* amorphous GaZnO_x (Ga/Zn = 2/1), O atom (bonded to 1 Ga and 2 Zn; 2.39 Å from the defect) at an O vacancy holding one H (charge -1; as H on metal; the missing O was bonded to 2 Ga and 2 Zn; nearest metals Ga at 1.6 Å, Ga at 2.1 Å, Zn at 2.4 Å, Zn at 3.3 Å and Zn at 3.4 Å): DFT (r2SCAN) (remark: such values missed their lab check; a learned potential made the glass; metals trap two of the electrons; includes a lasting rearrangement of the glass) C_Q (e²qQ/h) of ¹⁷O 6.15 MHz, electric field gradient asymmetry parameter 0.40
* HfO2(-111) (monoclinic, fluorinated surface, 18.3 F/nm²), reaction Hf(CF3COO)* + F* + CF3COOH(g) → Hf(CF3COO)2* + HF(g) at a top Hf atom (originally bonded to 6 F; already out on the surface, 6.3 Å from its lattice site), in a rebuilt form of the surface, 1.31 nm² cell: r²SCAN+rVV10 (remark: not checked against measurements; the surface has many rebuilt forms, and lower ones may exist; the surface is metastable, as it has a lower form) reaction energy ΔE for taking up the ligand -0.45 eV
* reaction Rh(Me-amd)(CO)2* → Rh(CO)2* + Me-amd* on Rh(111) precovered with 10.2 O per nm², 1.57 nm² cell, Me-amd: N,N'-dimethylacetamidinate: rev-vdW-DF2 (remark: DFT didn't follow the whole path) Rh–N distance in the transition state, breaking bond 3.20 Å, transition-state imaginary-mode wavenumber with immobile slab atoms, sign dropped 167 cm⁻¹, Q_ads^TS (Bader, net) 0.03 e, ΔE_ZPE‡ for the forward reaction -0.02 eV
* amorphous InZnO_x (In/Zn = 1/5), Zn atom (neighbours O at 1.91, 1.93 and 1.98 Å; H at 1.80 Å; nearest metal Zn at 2.75 Å; 1.8 Å from the defect) at an O vacancy holding two H (charge +2; as one H on metal and a hydroxyl; the missing O was bonded to 4 Zn; nearest metals Zn at 1.7 Å, Zn at 2.0 Å, Zn at 2.2 Å, Zn at 2.6 Å and In at 3.1 Å): LAK ΔSCF on r²SCAN geometries (remark: not checked against measurements; a learned potential made the glass; includes a lasting rearrangement of the glass; without the cell's charged background, about 0.2 eV higher per unit of positive charge) E_B(Zn 2p) − ⟨E_B(Zn 2p, defect-free film)⟩ 0.26 eV
* OH-terminated α-cristobalite SiO2(101), 4.9 single SiOH/nm², reaction O-SiH2(NHtBu)* + OH → O-SiH(NHtBu)(OH)* + H (ligand's substitution by a radical; following O-H* + SiH2(NHtBu)2 → O-SiH2(NHtBu)* + tBuNH2; the grafted Si is bonded to one O of the surface), 1.63 nm² cell: r²SCAN+rVV10 (remark: not checked against measurements) reaction energy ΔE, separated reactants → separated products, at the most favorable site found -1.94 eV
* reaction Ti(N(CH3)2)2Cl2* → Ti(N(CH3)2)2Cl* + Cl* on Al-terminated γ-TiAl(110) precovered with 7.3 CH3 per nm², 1.37 nm² cell: rev-vdW-DF2 (remark: this method missed its lab check on clean surfaces' barriers; the barrier may be far too high, as the path may not begin at the reactant's lowest pose; the surface itself rearranges; counts from the reactant's rearranged layer; it binds differently on the clean surface) transition-state destabilisation relative to the clean surface, both energies referenced to the gas (positive = less stable) 1.98 eV
* H-terminated Si(001)-(2×1) under −3.0% biaxial strain, neutral S atom on Si's site, 2.22 nm² cell: HSE06-D3(BJ)//r²SCAN+rVV10 (remark: r2SCAN+rVV10 missed its lab check; a carrier lies partly on the slab's underside; a state is metallic, and so sensitive to the k-mesh; its electronic state is in doubt) segregation energy from the ninth atomic layer to the top atomic layer, with that site's H gone to the gas as ½ H2 (negative if favourable) -1.36 eV
* tellurobismuthite (bismuth(III) telluride), scandium-on-bismuth substitution, in the growth that favours it most, with chemical potentials relative to the elements of -2.94 eV for Sc and 0 eV for Bi: r²SCAN+rVV10 with HSE06 band edges (remark: not checked against measurements) E_form at the VBM (q = +2) 0.91 eV, E_form at the VBM (q = 0) 0.19 eV, formation energy with the Fermi level at midgap 0.19 eV